According to r2SCAN, Cu2Sb [P4/nmm] has an ε_2 at 0.5 eV excluding the intraband (Drude) term of 42, an ε_2 at 0.75 eV excluding the intraband (Drude) term of 32, an ε_2 at 1 eV excluding the intraband (Drude) term of 19, an ε_2 at 1.25 eV excluding the intraband (Drude) term of 16, an ε_2 at 1.5 eV excluding the intraband (Drude) term of 19 and an ε_2 at 2 eV excluding the intraband (Drude) term of 12.

At the r2SCAN+rVV10 level, La4SiBi2 [I-42d] shows a d ln μ/d ln V of the magnetic moment μ of 4.19 and an inverse volume compressibility of 49.3 GPa.

At the r2SCAN level, CaPd3Sb [Imma] shows an average Ca Bader charge of 1.42 e, an average Pd Bader charge of -0.49 e and an average Sb Bader charge of 0.06 e.

At the HSE06 level, CeAgP4O12 [P21/c] shows a maximum absolute site-projected moment within Ce spheres of 0.95 Bohr magnetons.

According to r2SCAN+rVV10, C20H26CdN4O12S2 [P-1] has an enthalpy of formation of -0.5 eV atom⁻¹.

According to r2SCAN+rVV10, K2MnPu2Se6 [C2/m] has an energy above hull (E_hull) of 63 meV atom⁻¹, a cohesive energy of the solid of 4.09 eV atom⁻¹ and a ρ of 5.54 g/cm3.

At the r2SCAN+U level, MgMn2O4 [Cc] shows an average Mg Bader charge of 1.75 e, an average Mn Bader charge of 1.79 e and an average O Bader charge of -1.33 e.

At the r2SCAN+rVV10 level, BiSb2Te4 [R-3m] shows an enthalpy of formation of -0.1 eV atom⁻¹.

According to r2SCAN, Cu2CdGeSe4 [Pc] has a second-order elastic constant C44 of 22.9 GPa, a second-order elastic constant C55 of 20.6 GPa, a second-order elastic constant C66 of 20.5 GPa, a second-order elastic constant C15 of -0.3 GPa, a second-order elastic constant C25 of -0.2 GPa and a second-order elastic constant C35 of 1.1 GPa.

According to r2SCAN, MgGa2Sn2 [P4/mbm] has a Ga 4s orbital occupancy per atom of 1.3, a centroid of the occupied Ga 4s PDOS (E_F = 0) of -6.00 eV, a Ga 4p orbital occupancy per atom of 2.3, a centroid of the occupied Ga 4p PDOS (E_F = 0) of -3.89 eV, a Sn 5s orbital occupancy per atom of 1.6 and a centroid of the occupied Sn 5s PDOS (E_F = 0) of -6.62 eV.

At the r2SCAN level, Hf2VAl3 [P63/mmc] shows an average Hf Bader charge of 0.95 e, an average V Bader charge of -0.16 e and an average Al Bader charge of -0.58 e.

At the HSE06 level, Na2BeBr4 [Pnma] shows a calculated direct gap E_g^dir of 5.92 eV and a calculated band gap in the presence of spin-orbit coupling of 5.85 eV.

According to r2SCAN, Y6Si2PSe3 [C2/m] has a ⟨V_Bader⟩(Y) of 15.9 Å^3, a ⟨V_Bader⟩(Si) of 33.8 Å^3, a ⟨V_Bader⟩(P) of 31.6 Å^3 and a ⟨V_Bader⟩(Se) of 32.9 Å^3.

At the r2SCAN level, CoAlSi [P21/m] shows an average Co Bader charge of -1.79 e, an average Al Bader charge of 1.88 e and an average Si Bader charge of -0.10 e.

At the r2SCAN+U level, Ca2WMoO6 [P21/c] shows a bulk/shear modulus ratio of 2.27, a longitudinal wave velocity of 6.67 km s⁻¹, a transverse speed of sound of 3.51 km s⁻¹, an average sound velocity of 3.93 km s⁻¹, a Debye temp. of 509 K and a minimal lattice thermal conductivity (k_min) of 1.4 W/(m·K).

According to r2SCAN, Rb2SrNp2O7 [I4/mmm] has a calculated electronic band gap of 0.1 eV.